Computed values

Formula; Symmetry; Case; Functional; Remark; Result
amorphous HfO2 with 6.7 OH per nm²; -; band of the O-H stretch of hydrogen-bonded OH bonded to two Hf (one mode per cell) at the reacting site before the step O-H* + HfCl4 → O-HfCl3* + HCl, 1.2 nm² cell; GGA-PBEsol; "not checked against measurements; one small patch, and a learned potential made the glass"; infrared intensity (per cell, field normal to the surface) 9.2 km/mol
alpha-quartz SiO2; P3221; Al on Si's site next to Ga on Si's site, charge -1, spin 1/2, about C1 symmetry, nucleus: Si with 4 O at 1.58 to 1.62 Å, 3.91 Å from the atom with the most spin; DD-PBE0 on HSE06 geometries; -; net spin on the atom (in its Voronoi cell) 0.000 electrons